Within r²SCAN, the H interstitial in alpha-Al2O3 [R-3c, rhombohedral] (charge state -1) is found to have a H self-force constant along the softest principal axis of 6.9 eV/Å², an intermediate principal value of the onsite force-constant tensor Φ_ii of the hydrogen atom of 6.9 eV/Å² and an on-site IFC of H (stiffest axis) of 17.6 eV/Å².

Within r²SCAN, an O vacancy near the amorphous Al2O3/β-Ga2O3(-201) interface (0.7 Å into the amorphous Al2O3 from interface 2, total charge +1, reaction: H in the O vacancy → the vacancy + H on a nearby anion) (remark: one path at one site in one model; the end is hardly a minimum; the products have a lower arrangement; not checked against measurements) is found to have a barrier height for the reverse reaction of 0.00 eV and a reaction energy, ΔE of 2.45 eV.

Within PBEsol on HSE06 geometries, a N dopant on an O site neighboring a B dopant on a Si site in quartz (SiO2) [P3221, trigonal] (charge +1, spin 1/2, about C1 symmetry, nucleus: O with 2 Si at 1.59 to 1.62 Å, 3.57 Å from the atom with the most spin) is found to have a ¹⁷O A_iso of -1.67 MHz, a ¹⁷O dipolar hyperfine coupling T (A∥ = a_iso + 2T) of -4.53 MHz, an oxygen-17 quadrupole coupling constant (QCC) of -4.97 MHz and a N↑ − N↓ in the atom's Voronoi cell of 0.025 electrons.

Within r²SCAN, a-InGaZnO (In:Ga:Zn = 2:3:1) with one O atom replaced by N (O site with d(O–Ga) = 1.83 Å and d(O–In) = 2.01, 2.33 Å in the defect-free cell) (remark: a learned potential made the glass; not checked against measurements, and a related check on crystals missed; the RPA puts such levels lower in energy; one site in one model) is found to have a (+1/-1) defect level below the bottom of the conduction band of 0.96 eV.